Ti₄Ca₄O₁₁ (P1, No. 1), (100) facet by r²SCAN+rVV10 => surface energy 1.30 J/m2